First-principles data

We ran HISS on a Ga dangling bond (two As and one O neighbours) near the interface of Al₂O₃ on Ga-terminated GaAs(001) (0.8 Å into the GaAs from interface 1, the upper cation-terminated (001) face of GaAs against Al2O3, total charge 0, reaction: among the atoms of Ga-H + HF, a step that breaks Ga-H, Al-O, Al-O, O-Al and F-H and forms Ga-O, O-Al, O-Al, Al-F, Al-F, Al-O, Al-O and H-H) (remark: one path at one site in one model; a more direct path may be much lower; a doubtful saddle; no saddle lies above both ends; not checked against measurements) and found that its energy of the transition state relative to the neutral passivated site alone and HF in the gas is 0.79 eV.